At the HSE06 level, a pair made of a N atom occupying an O lattice site and an Al atom occupying an Y lattice site in cubic Y2O3 in Ia-3, #206 (charge 0, spin 1/2, on the Y site with 6 O at a mean 2.28 Å, about C1 symmetry, nucleus: O with 4 Y at 2.22 to 2.31 Å, 4.69 Å from the atom with the most spin) shows a ¹⁷O A-tensor eigenvalue of smallest magnitude of -2.42 MHz, a ¹⁷O principal hyperfine coupling constant (middle by magnitude) of -2.53 MHz, a largest-magnitude principal value of the ¹⁷O hyperfine tensor of -6.37 MHz and a core spin-polarisation contribution to A_iso(¹⁷O) of 0.95 MHz.
According to HSE06, Li on Ga's site next to N on O's site in β-Ga2O3 in C2/m (charge +2, spin 1/2, on the Ga site with 4 O at a mean 1.84 Å and the O site with 3 Ga at a mean 1.87 Å, about C1 symmetry, nucleus: O with 1 N at 1.33 Å and 2 Ga at 2.17 to 2.22 Å, 1.33 Å from the atom with the most spin) has a ¹⁷O A-tensor eigenvalue of smallest magnitude of 2.15 MHz, a ¹⁷O principal hyperfine coupling constant (middle by magnitude) of 5.01 MHz, a largest-magnitude principal value of the ¹⁷O hyperfine tensor of -92.3 MHz and a core spin-polarisation contribution to A_iso(¹⁷O) of 24.6 MHz.
At the HSE06 level, a pair made of a Mg atom occupying a Zn lattice site and a Cu atom occupying a Zn lattice site in B4 ZnO (charge 0, spin 1/2, about C1 symmetry, nucleus: O with 3 Zn at 1.96 to 1.97 Å and 1 Cu at 1.99 Å, 1.99 Å from the atom with the most spin) shows a ¹⁷O A-tensor eigenvalue of smallest magnitude of -0.58 MHz, a ¹⁷O principal hyperfine coupling constant (middle by magnitude) of -1.51 MHz, a largest-magnitude principal value of the ¹⁷O hyperfine tensor of -17.6 MHz and a core spin-polarisation contribution to A_iso(¹⁷O) of 4.09 MHz.
At the HSE06 level, Y on Al's site next to Zr on Al's site in alpha-Al2O3 in R-3c (charge -1, spin 1, about C1 symmetry, nucleus: O with 2 Al at 1.74 to 1.83 Å, 1 Zr at 2.10 Å and 1 Y at 2.21 Å, 2.1 Å from the atom with the most spin) shows a ¹⁷O A-tensor eigenvalue of smallest magnitude of 1.40 MHz, a ¹⁷O principal hyperfine coupling constant (middle by magnitude) of 2.55 MHz, a largest-magnitude principal value of the ¹⁷O hyperfine tensor of 7.02 MHz and a core spin-polarisation contribution to A_iso(¹⁷O) of 1.01 MHz.